Al substituting for Ru at the Σ3 (111)[1-10] symmetric tilt grain boundary in CsCl-type RuAl (one antisite atom per 0.62 nm²) was studied in r2SCAN (remark: not checked against measurements), where its segregation energy from a substitutional site in bulk RuAl (negative if bound) (most stable site) equals -0.40 eV.
the Al_Ru substitutional defect at the RuAl(110)/Ti(0001) coincidence-lattice interface (one antisite per 1.26 nm² of interface, 10:18 surface-cell match, rotation angle 5.3°, Ti under -2.2% and -4.2% in-plane strain) was studied in RPBE (remark: not checked against measurements; an idealized interface, with no sites tried inside the Ti; a lower structure may exist; a lower, rearranged form isn't counted), where its segregation energy from a substitutional site in bulk RuAl (negative if bound) (most stable site) equals 0.21 eV.
Within r2SCAN, the Ti_Ru substitutional defect at the coincidence interface between RuAl(110) and O-terminated SiO$_2$(0001) (α-quartz) (most compressed Ru site, solute density 1/1.26 nm⁻², coincidence cell 10:6, twist 0°, ε(SiO$_2$) = 1.1%, -1%) (remark: not checked against measurements; an idealized interface, with no sites tried inside the SiO2; the partner has distorted; may not be fully relaxed; the host has moments that may be an artifact; the interface was relaxed in a higher electronic state) is found to have a segregation energy from a substitutional site in bulk RuAl (negative if bound) of -0.22 eV.
Within RPBE, Cu substituting for Al at the coincidence interface of RuAl(110) with Si-terminated 3C-SiC(111) (one solute atom per 1.64 nm², matched at 13:20 surface cells, rotated by 16.1°, SiC strained by 0.8% and -1.3%) (remark: not checked against measurements; an idealized interface, with no sites tried inside the SiC) is found to have a segregation energy from a substitutional site in bulk RuAl (negative if bound) (most stable site) of -0.80 eV.
Within r2SCAN, Al-site Mn at the commensurate RuAl(110)/TiN(111) heterointerface, N-terminated on the TiN side (most compressed Al site, solute density 1/1.64 nm⁻², coincidence cell 13:21, twist 11.3°, ε(TiN) = 1.7%, -1.2%) (remark: not checked against measurements; an idealized interface, with no sites tried inside the TiN) is found to have a segregation energy from a substitutional site in bulk RuAl (negative if bound) of -0.06 eV.
Cu-for-Ru substitution at the CSL interface of RuAl(110) and WC-type TaN(0001) (Ta-terminated) (substitution at the most open Ru site, coverage one solute per 1.51 nm², 6 and 10 surface cells matched, relative rotation 24.7°, TaN strained 1.6% and -0.5%) was studied in r2SCAN (remark: not checked against measurements; an idealized interface, with no sites tried inside the TaN), where its segregation energy from a substitutional site in bulk RuAl (negative if bound) equals 0.83 eV.